Cd3Se2Te in P3m1, As substituting for Te, 1 in 4 by HSE06 → calculated maximum gap around the Fermi energy 0.740 eV, calculated HOMO-LUMO gap 0.000 eV